First-principles data

HSE06 on r2SCAN geometries run on gallium phosphide (space group F-43m), perfect 0° (screw) dislocation, Burgers vector 1/2⟨110⟩, line along ⟨110⟩, core structure: glide set, reconstructed with a double period, dipole array with cores 19 Å apart (remark: this method missed its lab check) finished: topmost filled level measured from the top of the bulk valence band, at a bulk gap of 2.23 eV = 0.17 eV, energy of the lowest empty state with respect to the top of the bulk valence band, at a bulk energy gap of 2.23 eV = 1.85 eV
r2SCAN+rVV10 run on polar orthorhombic (Pca21) Hf0.5Zr0.5O2 with Ni on 9.38% of the cation sites and compensating vacancies on 4.69% of the O sites, stress-free, one Zr15Hf14Ni3O61 SQS, homogeneous ferroelectric reversal, oxygen shifting across the cation planes via the Pbcm phase (remark: not checked against measurements) finished: ferroelectric switching energy barrier = 150.9 meV per formula unit, reaction energy of polarization switching, E_final − E_initial, without dopant rearrangement = 40.6 meV per formula unit, Ps = ΔP/2 along the c axis = 71.3 μC/cm²